Simulation summary

PW91 run on zirconium(IV) oxide (ZrO₂), (100)-oriented film, about 7 Å thick, with S for the outermost O finished: calculated bandgap energy = 0.00 eV
r2SCAN+rVV10 run on Ga₂AlAsN₂ (#6) (remark: doubtful: the cells may differ in a second way, such as a distortion that only some of them made, so their differences needn't come from the stated change) finished: calculated bandgap energy = 0.00 eV